compound, symmetry, system, method, result
θ-Al2O3, -, "H(i)–Mg(Al) pair, charge state 0, C1 symmetry", RPBE at r²SCAN's lattice, H–O bond length at the defect 1.000 Å; d(H···O) from the defect H to the closest acceptor it faces 1.712 Å
orthorhombic HfO2, Pca2_1, "H(i)–La(Hf) pair, charge state 0, C1 symmetry", RPBE at r²SCAN's lattice, H–O bond length at the defect 0.979 Å; d(H···O) from the defect H to the closest acceptor it faces 1.894 Å
alpha-quartz GeO2, P3_121, "H(i)–V(Ge) pair, charge state -3, C1 symmetry", RPBE at r²SCAN's lattice, "H-O bond distance at the defect in the 72-site cell with one k-point 1.065 Å; d(H···O) to the closest acceptor faced by the defect H (72-site supercell, 1 k-point) 1.464 Å"